Calculated properties

zinc-blende CSi, Na_C center, charge +3, Na relaxed off the site, no free-carrier scattering, 1e20 defects/cm³ / PBEsol (partly with r²SCAN force constants) + T-matrix and Boltzmann transport (remark: the same calculation in r2SCAN missed its lab check on dopants that give free carriers; from a small supercell, whose images affect the defect strongly; rough, as a distortion around the defect is nearly unstable) / average defect scattering rate of 2 THz phonons from mass contrast alone 0.012 ns⁻¹ / average defect scattering rate of 3 THz phonons from mass contrast alone 0.065 ns⁻¹ / average defect scattering rate of 4 THz phonons from mass contrast alone 0.23 ns⁻¹ / average defect scattering rate of 6 THz phonons from mass contrast alone 1.7 ns⁻¹ / average defect scattering rate of 8 THz phonons from mass contrast alone 8.2 ns⁻¹ / average defect scattering rate of 12 THz phonons from mass contrast alone 5.2 ns⁻¹